LuAlO3 [Pnma] was studied in r2SCAN for the defects, against the other code's G0W0 band edges, where its p-type doping limit above G0W0's valence-band top equals 1.48 eV and its n-type doping limit below G0W0's conduction-band bottom equals 2.38 eV.
Sr3Ga2O6 [I4/mmm] was studied in r2SCAN for the defects, against the other code's G0W0 band edges, where its p-type doping limit above G0W0's valence-band top equals 1.36 eV and its n-type doping limit below G0W0's conduction-band bottom equals -0.04 eV.
Within r2SCAN for the defects, against the other code's G0W0 band edges, BaZn2O3 [Immm] is found to have a p-type doping limit above G0W0's valence-band top of 1.05 eV and a n-type doping limit below G0W0's conduction-band bottom of 0.29 eV.
Within r2SCAN for the defects, against the other code's G0W0 band edges, ZrO2 [Pca21] is found to have a p-type doping limit above G0W0's valence-band top of 1.39 eV and a n-type doping limit below G0W0's conduction-band bottom of 0.06 eV.